* NaLiMnBr2Cl2 [Pm]: SCAN (remark: doubtful: it includes the strain energy of another functional's geometry) E_form -1.75 eV atom⁻¹
* Hf4Ni4BiSb3 [Fmm2]: PET-OMat-S (machine-learned potential) (remark: doubtful: it includes the strain energy of another functional's geometry) E_form -0.42 eV atom⁻¹
* AgY4Zn [P4/mmm]: r2SCAN+rVV10 (remark: doubtful: it includes the strain energy of another functional's geometry) E_form -0.22 eV atom⁻¹
* Pt2Ta [I4/mmm]: AM05 (remark: doubtful: it includes the strain energy of another functional's geometry) E_form -0.75 eV atom⁻¹